Simulation summary

r2SCAN-D4/SMD//B3LYP-D4 gives F⁻ attack on a GeH3-SiH3 cluster representing SiGe with Ge–Si bond rupture in aqueous medium (3 further explicit waters, etchant at 1 mol/L, direct path with no adduct) (remark: this method missed its lab check; the change with temperature is unreliable; ωB97M-V's barriers for Ge and SiGe are far above those from measured etch rates) a log10 of the Eyring rate per bond in s⁻¹ (80 °C, 1 mol/L of etchant) of -12.7.